Calculated properties

Task: estimate the PET-MAD-S 1.6 (machine-learned potential) result for tetragonal CsRbK4Te2H2 (#139) (-4.5% [110] uniaxial strain, lateral dimensions fixed).
Answer: elastic strain energy 7.357 meV per atom and uniaxial stress (tension positive) -1.706 GPa

Q: What does PET-OMAD-S (machine-learned potential) give for tetragonal magnesium copper aluminum selenide (Mg2CuAlSe4) (#121) ((100)-plane biaxial strain: +3%)?
A: The elastic strain energy is 7.082 meV per atom and the ⟨σ∥⟩ (tension positive) is 1.558 GPa.